DFT (r2SCAN) predicts that Ti3Ir4Al [Pmma] has a field gradient Vzz (Al) of -0.51 ×10²¹ V/m², a field gradient's asymmetry (Al) of 0.84, a quadrupole coupling size (Al) of 1.79 MHz and a highest NQR line (Al) of 0.487 MHz. DFT (r2SCAN) predicts that Pd5Pt4Si4 [#87] has a field gradient Vzz (Si) of 2.98 ×10²¹ V/m² and a field gradient's asymmetry (Si) of 0.30. r2SCAN+rVV10 gives La2Ir [#164] a field gradient Vzz (La) of 2.37 ×10²¹ V/m², a field gradient's asymmetry (La) of 0.00, a quadrupole coupling size (La) of 11.8 MHz and a highest NQR line (La) of 2.53 MHz. r2SCAN+rVV10 predicts that Cd2As2PI [#15] has a field gradient Vzz (Cd) of -15.4 ×10²¹ V/m², a field gradient's asymmetry (Cd) of 0.62, a field gradient Vzz (As) of -20.0 ×10²¹ V/m², a field gradient's asymmetry (As) of 0.59, a quadrupole coupling size (As) of 150 MHz and a highest NQR line (As) of 79.4 MHz. DFT (r2SCAN) gives Ti3Co2In3 [#189] a field gradient Vzz (Ti) of 3.71 ×10²¹ V/m², a field gradient's asymmetry (Ti) of 0.23, a quadrupole coupling size (Ti) of 22.2 MHz, a highest NQR line (Ti) of 4.72 MHz, a field gradient Vzz (Co) of 2.61 ×10²¹ V/m² and a field gradient's asymmetry (Co) of 0.00. DFT (r2SCAN) predicts that ZrNi4Zn [#216] has a field gradient Vzz (Zr) of 0.00 ×10²¹ V/m², a field gradient Vzz (Ni) of -4.13 ×10²¹ V/m², a field gradient's asymmetry (Ni) of 0.00, a quadrupole coupling size (Ni) of 16.2 MHz, a highest NQR line (Ni) of 8.08 MHz and a field gradient Vzz (Zn) of 0.00 ×10²¹ V/m². DFT (r2SCAN) gives Ni3Al2 [#43] a field gradient Vzz (Al) of 0.95 ×10²¹ V/m², a field gradient's asymmetry (Al) of 0.80, a quadrupole coupling size (Al) of 3.37 MHz and a highest NQR line (Al) of 0.923 MHz. DFT (r2SCAN) gives Ca2AuZn [P21/m] a field gradient Vzz (Zn) of 4.68 ×10²¹ V/m², a field gradient's asymmetry (Zn) of 0.43, a quadrupole coupling size (Zn) of 13.8 MHz and a highest NQR line (Zn) of 4.01 MHz. r2SCAN+U predicts that TlSrUCl6 [P-31c] has a field gradient Vzz (Cl) of -3.34 ×10²¹ V/m², a field gradient's asymmetry (Cl) of 0.58, a quadrupole coupling size (Cl) of 6.60 MHz and a highest NQR line (Cl) of 3.48 MHz. r2SCAN+U gives Bi12VO20 [I23] a field gradient Vzz (Bi) of -57.7 ×10²¹ V/m², a field gradient's asymmetry (Bi) of 0.28, a quadrupole coupling size (Bi) of 589 MHz, a highest NQR line (Bi) of 97.5 MHz and a field gradient Vzz (V) of 0.00 ×10²¹ V/m². r2SCAN+rVV10 gives C10H6Br2Cl2CuF2N2 [P21/c] a field gradient Vzz (Cu) of -4.99 ×10²¹ V/m², a field gradient's asymmetry (Cu) of 0.23, a quadrupole coupling size (Cu) of 26.5 MHz, a highest NQR line (Cu) of 13.4 MHz, a field gradient Vzz (N) of -5.55 ×10²¹ V/m² and a field gradient's asymmetry (N) of 0.17. DFT (r2SCAN) predicts that Y5Se4S [#139] has a field gradient Vzz (S) of -2.04 ×10²¹ V/m², a field gradient's asymmetry (S) of 0.00, a quadrupole coupling size (S) of 3.42 MHz and a highest NQR line (S) of 1.71 MHz. r2SCAN+rVV10 predicts that CsGeI2Br [Cm] has a field gradient Vzz (Cs) of -1.10 ×10²¹ V/m², a field gradient's asymmetry (Cs) of 0.57, a quadrupole coupling size (Cs) of 0.091 MHz, a highest NQR line (Cs) of 0.019 MHz, a field gradient Vzz (Ge) of -2.16 ×10²¹ V/m² and a field gradient's asymmetry (Ge) of 0.01. r2SCAN+rVV10 predicts that Rb3Nb2Br9 [#194] has a field gradient Vzz (Nb) of -9.67 ×10²¹ V/m², a field gradient's asymmetry (Nb) of 0.02, a quadrupole coupling size (Nb) of 74.8 MHz and a highest NQR line (Nb) of 12.5 MHz. DFT (r2SCAN) predicts that SrCa4Zn [#123] has a field gradient Vzz (Sr) of -2.73 ×10²¹ V/m², a field gradient's asymmetry (Sr) of 0.00, a quadrupole coupling size (Sr) of 20.1 MHz, a highest NQR line (Sr) of 3.35 MHz, a field gradient Vzz (Zn) of 0.20 ×10²¹ V/m² and a field gradient's asymmetry (Zn) of 0.00. r2SCAN+rVV10 predicts that C20H12ClO2PS [#2] has a field gradient Vzz (Cl) of 22.3 ×10²¹ V/m², a field gradient's asymmetry (Cl) of 0.08, a quadrupole coupling size (Cl) of 44.1 MHz and a highest NQR line (Cl) of 22.1 MHz. DFT (r2SCAN) gives Sc3Se2S2 [#12] a field gradient Vzz (Se) of -3.43 ×10²¹ V/m², a field gradient's asymmetry (Se) of 0.05, a field gradient Vzz (S) of 0.66 ×10²¹ V/m², a field gradient's asymmetry (S) of 0.91, a quadrupole coupling size (S) of 1.11 MHz and a highest NQR line (S) of 0.627 MHz. DFT (r2SCAN) predicts that NbCo10B3 [Fm-3m] has a field gradient Vzz (Nb) of 0.00 ×10²¹ V/m², a field gradient Vzz (B) of 0.17 ×10²¹ V/m², a field gradient's asymmetry (B) of 0.00, a quadrupole coupling size (B) of 0.171 MHz and a highest NQR line (B) of 0.085 MHz. DFT (r2SCAN) predicts that UFeGeN [#129] has a field gradient Vzz (Fe) of 2.92 ×10²¹ V/m², a field gradient's asymmetry (Fe) of 0.00, a field gradient Vzz (Ge) of 1.64 ×10²¹ V/m², a field gradient's asymmetry (Ge) of 0.00, a quadrupole coupling size (Ge) of 7.79 MHz and a highest NQR line (Ge) of 1.30 MHz. r2SCAN+rVV10 gives Sr3Ga2As4 [#15] a field gradient Vzz (Ga) of 1.57 ×10²¹ V/m², a field gradient's asymmetry (Ga) of 0.84, a quadrupole coupling size (Ga) of 6.51 MHz and a highest NQR line (Ga) of 3.62 MHz. DFT (r2SCAN) predicts that NaInAs2O7 [#15] has a field gradient Vzz (Na) of 1.41 ×10²¹ V/m², a field gradient's asymmetry (Na) of 0.32, a quadrupole coupling size (Na) of 3.56 MHz, a highest NQR line (Na) of 1.81 MHz, a field gradient Vzz (In) of 2.86 ×10²¹ V/m² and a field gradient's asymmetry (In) of 0.56. DFT (r2SCAN) gives VNi3Ir [#8] a field gradient Vzz (V) of 1.56 ×10²¹ V/m², a field gradient's asymmetry (V) of 0.93, a quadrupole coupling size (V) of 1.96 MHz and a highest NQR line (V) of 0.380 MHz. r2SCAN+U gives V2O3F [#38] a field gradient Vzz (F) of -7.82 ×10²¹ V/m² and a field gradient's asymmetry (F) of 0.52. r2SCAN+rVV10 gives Na2Hf(OH)6 [#148] a field gradient Vzz (Na) of 0.46 ×10²¹ V/m², a field gradient's asymmetry (Na) of 0.00, a quadrupole coupling size (Na) of 1.16 MHz, a highest NQR line (Na) of 0.582 MHz, a field gradient Vzz (Hf) of 2.36 ×10²¹ V/m² and a field gradient's asymmetry (Hf) of 0.00.